* interstitial C at the asymmetric 104° grain boundary (2 -3 5)/(-1 0 -1) in MnP-type NiSi, site ranked 1 of 147 from the most stable by a learned potential, 0.79 solute atoms per nm²: DFT-PBEsol (remark: not checked against measurements; may depend on the cell's size) impurity segregation energy measured from its most stable position in bulk NiSi (negative if trapped) -1.48 eV